Calculated properties

1. hexagonal ruthenium (Ru) (#194), cleavage along a (0001) plane doped with Cu at Ru sites, 3.95 Cu per nm² or 1 per 4 primitive cells of the plane, neutral cell, cut between atomic planes 2.13 Å apart: r2SCAN normal traction Tn at rigid opening δ = 0.25 Å 29.4 GPa, normal traction Tn at rigid opening δ = 0.45 Å 35.1 GPa, normal traction Tn at rigid opening δ = 0.52 Å 35.3 GPa, normal traction Tn at rigid opening δ = 0.65 Å 34.6 GPa, normal traction Tn at rigid opening δ = 0.9 Å 30.3 GPa, normal traction Tn at rigid opening δ = 1.4 Å 18.8 GPa
2. methyl-functionalized amorphous SiO2 (model of SiOCH) with 2.8 Si-CH3/nm² and 1.4 OH/nm², reaction Mo(MeCp)(CO)2(NO) → Mo(MeCp)(CO)(NO)* + CO (Mo(MeCp)(CO)2(NO) = dicarbonyl(methylcyclopentadienyl)(nitrosyl)molybdenum), 1.45 nm² cell: ωB97M-V//r2SCAN+rVV10 (remark: r2SCAN+rVV10 missed its lab check on barriers; from a constrained structure, not a true saddle; one patch of a glass that a learned potential made; the slab may have a lower form) Ea from the adsorbed state 1.79 eV, TS energy relative to separated reactants 0.86 eV
3. Fe(acac)3 precursor on hydroxylated α-Al2O3(0001) (bridging OH density 15.3 per nm²), coverage 0.73 per nm², intact: RPBE-D3//r2SCAN+rVV10 (remark: not checked against measurements) adsorption energy, defined as E(adsorbate/surface) − E(surface) − E(free adsorbate) -1.34 eV
4. SiO2/Ge(001) stack, interface 1: r2SCAN (remark: one small model of the interface; the same calculation in HSE06 missed its lab check) valence-band offset between Ge and amorphous SiO2, positive when the Ge VBM is higher 2.72 eV, conduction band step going from Ge up to amorphous SiO2 3.38 eV
5. a-SiBCN containing 8 at.% H (Si28B24N54C8H10 cell), reaction Si-N + H2O → Si-OH + H-N of one molecule with one Si-N bond, at one 1.72 Å bond picked as typical, with the attacked Si bonded to 3 N and 1 C, and the leaving N to 1 B and 2 Si at angles of 108° and 117° to the bond: PBE0-D3(BJ) on r2SCAN+rVV10 geometries (remark: barely checked against measurements; the glass is a bond-switching model; other bonds change too; this glass's gap and easiest reactions may be those of defects; probably about 0.2 eV too low, to judge by coupled cluster on molecules; the attacked bond doesn't fully break) E(TS) − E(free molecule) − E(empty glass) 3.14 eV
6. t-phase HfO2 (P42/nmc) with 9.38% Mn (cation-site basis) and 4.69% compensating O vacancies (O-site basis), stress-free, one quasi-random Hf29Mn3O61 cell: r2SCAN (remark: not checked against measurements; the tetragonal cell is distorted, and is tetragonal only on average) computed bandgap (counting any defect levels) 2.5 eV
7. Si substituting for Ru at the Σ3 (111)[1-10] symmetric tilt grain boundary in CsCl-type RuAl, 1.62 solute atoms per nm²: RPBE (remark: not checked against measurements) segregation energy at the most favorable site relative to the corresponding bulk RuAl site, negative if segregating -1.32 eV
8. TaN (P-6m2), WC-type structure, in tension along [10-11], other stresses relaxed: RPBE true stress at 1% elongation 5.09 GPa, true stress at 2.5% elongation 12.2 GPa, true stress at 5% elongation 22.2 GPa, true stress at 7.5% elongation 29.2 GPa, true stress at 10% elongation 32.8 GPa, true stress at 11.3% elongation 33.2 GPa
9. vacant O site near the boundary between non-crystalline Al2O3 and non-crystalline InGaZnO4, 2.5 Å into the amorphous InGaZnO4 from interface 2, at a site bonded to 1 Ga + 2 In + 1 Zn: HISS (remark: one site in one model; a metastable level in HSE06; a nearby site is lower; a lower state of another sort isn't counted; not converged with the cell's size; the same calculation in HSE06 missed its lab check) thermodynamic transition level ε(+1/0) relative to the valence band maximum of amorphous InGaZnO4 1.56 eV
10. CH3CHCHC* on Al-terminated θ-CuAl2(001): optB88-vdW//rev-vdW-DF2 (remark: the same calculation in rev-vdW-DF2 missed its lab check) formation energy relative to CH4(g) and H2(g) 3.47 eV
11. amorphous In-Ga-Zn oxide (In:Ga:Zn = 2:1:1), In atom (bonded to 6 O; 3.89 Å from the defect) at an O vacancy (charge +2; the missing O was bonded to 1 In, 1 Ga and 2 Zn; nearest metals Zn at 1.9 Å, In at 2.4 Å, Zn at 2.8 Å, Ga at 2.8 Å and Ga at 3.6 Å): r2SCAN (remark: not checked against measurements; a learned potential made the glass; includes a lasting rearrangement of the glass; without the cell's charged background, about 0.2 eV higher per unit of positive charge; with the core hole its sign may differ) initial-state In 1s core-level binding energy shift relative to the In average in the defect-free film 0.36 eV, initial-state indium 1s core-electron binding energy minus that of the same atom without the defect 0.48 eV
12. the first transition state in the aqueous cleavage of the Si-Br bond of SiH2(SiH3)-Br (a cluster model of silicon after a halogen's etch) by HF, 3 further explicit waters, etchant at 1 mol/L, associative path; at this point: Si-F forms and 2 H transfers: ωB97M-V/SMD//B3LYP-D4 Si(central)–Br(leaving) Wiberg index 0.79, central Si atomic charge (IAO) 0.56 e, intrinsic atomic orbital (IAO) charge of the departing bromine -0.41 e, Wiberg index of the developing Si···F bond 0.10
13. W5 on S-deficient monolayer MoS2 (freestanding, one S vacancy per 16 top S sites), lowest form found, unreacted with the surface: r2SCAN+rVV10 (remark: this method missed its lab check; rests on an intact structure that is metastable against reacting with the surface) E_f/atom, referenced to the bulk metal 2.87 eV, Eb = (E_slab + n E_atom − E_cluster/slab)/n 5.48 eV
14. a-TiO2 with a surface OH coverage of 4.1 per nm², full inhibitor layer of pyridine (bound by pyridine + H* → C5H6N*), 1.46 nm² cell, 1.4 molecules per nm²: HSE06-D3(BJ)//r2SCAN+rVV10 (remark: r2SCAN+rVV10 missed its lab check on layers' densities and losses; one more molecule would fit; one patch of a glass that a learned potential made) mean energy of reaction per molecule -1.37 eV, reaction energy for refilling the vacancy left by the most weakly bound molecule -1.12 eV
15. the aqueous cleavage of the Si-N bond of Si(NH2)2F-N(SiH3)2 (a cluster model of silicon nitride) by water, 3 further explicit waters, in pure water, associative path: LC-ωPBE-D3(BJ)/SMD//B3LYP-D4 (remark: this method missed its lab check; in ωB97M-V/SMD it lies below a neighboring minimum, so is no barrier from that side) ΔG of TS1 for Si-O bond formation at 25 °C with respect to the separate reactants 47.8 kJ/mol, Gibbs energy of the hydrogen-transfer transition state TS5 referenced to infinitely separated reactants at 25 °C 13.8 kJ/mol, Gibbs energy of the seventh transition state relative to the separated reactants (Si-N breaks, 25 °C) 17.3 kJ/mol
16. Rh(CH3C(CH2)CH3)(PF3)2 surface species on the Al/Rh-terminated (110) facet of RhAl: r2SCAN+rVV10//rev-vdW-DF2 (remark: the same calculation in rev-vdW-DF2 missed its lab check; a bond is so stretched that an adsorbate may be little more than its pieces; some starts fell apart, so it may be short-lived) formation energy relative to Rh(s), CH4(g), HF(g), PH3(g) and H2(g) -2.84 eV